Simulation summary

At the HSE06 level, Ca2Ni2OF11 in P1 (far pair) shows a calculated largest eigenvalue gap in the neighborhood of the Fermi level of 3.119 eV, a calculated E_gap (HOMO-LUMO) of 3.119 eV, a net spin magnetic moment per cell of 2 Bohr magnetons, a largest local magnetic moment (spin contribution) of 0.934 Bohr magnetons and a pair interaction energy (negative = attractive) of 0.002 eV.
At the BEEF-vdW level, Zr5RuSb3 in P63/mcm shows a D(E) averaged from about 0.4 eV below to about 0.4 eV above EF of 0.793 states/eV per atom.
At the PET-OMAD-S (machine-learned potential) level, GaAlP2 in R-3m shows an atomic volume of 20.5 Å³/atom.
At the r2SCAN+rVV10 level, Na2AuCoO4 in Amm2 (remark: not the ground state) shows a largest local magnetic moment (spin contribution) of 1.617 Bohr magnetons.
At the PBEsol level, Cu_Ti (q = 0) in ZrTiPd2Cu2Al2 in P-4m2 (supercell of 32 atoms) shows a D(E) averaged from about 0.4 eV below to about 0.4 eV above EF of 0.497 states/eV per atom.
According to MACE-MPA-0 (machine-learned potential), Ag8In2Ga in C2/m has an E_form of -0.04 eV atom⁻¹.
According to HSE06, Fe2CoPt3 in P2/m has a net magnetization of 1.68 μ_B/atom.
According to PBEsol, Th_Ce in CsCeCuS3 in Cmcm (site fraction 1/6) has a unit-cell parameter a of 4.009 Å, a length of lattice vector b of 15.08 Å, a cell parameter along the c axis of 10.35 Å, an average distance from the dopant site to its 6 nearest neighbors of 2.753 Å and a lattice volume change on a per-atom basis of 0.668 %.